Calculated properties

RPBE on r2SCAN geometries gives Ir migration by the vacancy mechanism in Mo (space group Im-3m) (on Mo's site, paired with a vacancy of Mo) (remark: the same calculation in r2SCAN missed its lab check on differences between solutes) an activation energy of diffusion with equilibrium vacancies of 3.37 eV and an extrinsic diffusion activation energy (fixed vacancy concentration) of 0.58 eV.

HSE06-D3(BJ)//r2SCAN+rVV10 gives the reaction H* + H* → H2(g) (recombinative desorption) at two bonded surface atoms (Ga-H and Sb-H) on otherwise clean GaAs(110) (1.35 nm² cell) (remark: not checked against measurements) a reaction energy ΔE_r to the isolated products of -0.05 eV, a ΔE_rxn (adsorbed products, before desorption) of -0.17 eV and a product desorption energy of 0.11 eV.